compound & space group & case & theory & remark & result \\
\hline
dolomite-type C$_2$MgO$_6$Sr & - & -2% biaxial strain in the (0001) plane & PBEsol & - & energy relative to the unstrained structure 5.342 meV atom⁻¹; direction-averaged in-plane stress σ$_{ip}$ (positive for tension) -3.748 GPa \\
ordered Rb$_{0.8}$K$_{0.2}$H & R$\bar{3}$m & (0001) biaxial strain, ε = -3% & BEEF-vdW & - & energy relative to the unstrained structure 4.502 meV atom⁻¹; direction-averaged in-plane stress σ$_{ip}$ (positive for tension) -0.839 GPa \\
Se$_5$Sn$_3$Te & R3, No. 146 & +1.5% biaxial strain in the (0001) plane & r²SCAN+rVV10 & - & energy relative to the unstrained structure 4.420 meV atom⁻¹; direction-averaged in-plane stress σ$_{ip}$ (positive for tension) 1.676 GPa \\
Ba$_2$O$_6$SnTa & P4/mmm, No. 123 & +1.5% uniaxial strain along [110], other dimensions held & MACE-MPA-0 (machine-learned potential) & - & energy relative to the unstrained structure 2.200 meV atom⁻¹; stress along the uniaxial loading direction (positive for tension) 3.084 GPa \\
3R-MoS2 & R3m & +2% uniaxial strain along [0001] & GFN1-xTB (tight binding) & doubtful: it relaxed to a cell whose proportions differ from the given one's by over 8% & energy relative to the unstrained structure 1.441 meV atom⁻¹; stress along the uniaxial loading direction (positive for tension) 1.222 GPa \\
CuInTe2 & I-42d & -2% uniaxial strain along [100] & SCAN+rVV10 & - & energy relative to the unstrained structure 1.520 meV atom⁻¹; stress along the uniaxial loading direction (positive for tension) -0.691 GPa \\
chalcopyrite CuGaTe$_2$ & - & +2% uniaxial strain along [100] & PBEsol & - & energy relative to the unstrained structure 1.593 meV atom⁻¹; stress along the uniaxial loading direction (positive for tension) 0.973 GPa \\
In5GaAs3PSb2 & P1 & -1.2% biaxial strain in the (010) plane & PET-MAD-S 1.6 (machine-learned potential) & - & energy relative to the unstrained structure 1.838 meV atom⁻¹; direction-averaged in-plane stress σ$_{ip}$ (positive for tension) -0.876 GPa \\
BiNbO$_4$ & Cmc2$_1$, No. 36 & +1.5% uniaxial strain along [010] & PBEsol & - & energy relative to the unstrained structure 0.926 meV atom⁻¹; stress along the uniaxial loading direction (positive for tension) 1.397 GPa \\
Cd$_4$Hg$_2$S$_4$SeTe & P1, No. 1 & +4.5% biaxial strain in the (001) plane, other dimensions held & PBEsol & - & energy relative to the unstrained structure 37.72 meV atom⁻¹; direction-averaged in-plane stress σ$_{ip}$ (positive for tension) 4.519 GPa \\
D022 Al$_3$Ta & - & +1.5% shear strain between [100] and [001] & PET-OMAD-S (machine-learned potential) & - & energy relative to the unstrained structure 0.937 meV atom⁻¹; τ 1.294 GPa \\
Ba$_2$O$_6$SeZn & Fm-3m, No. 225 & +2.4% biaxial strain in the (001) plane & r²SCAN & - & energy relative to the unstrained structure 3.228 meV atom⁻¹; direction-averaged in-plane stress σ$_{ip}$ (positive for tension) 1.657 GPa \\